crystal & symmetry & theory & remark & formation energy [eV/atom] \\
\hline
CuZnGaSe3 & Cm & r2SCAN & - & -0.7 \\
CdRb$_2$O$_2$ & I4/mmm, No. 139 & PBEsol+D3(BJ) & doubtful: it includes the strain energy of another functional's geometry & -1.1 \\
potassium iododichloride (KICl$_2$) & P6$_3$/mmc, No. 194 & PET-OMAD-S (machine-learned potential) & - & -1.2 \\
D019 Ir$_3$Mo & - & vdW-DF-C09 & doubtful: it includes the strain energy of another functional's geometry & -0.4 \\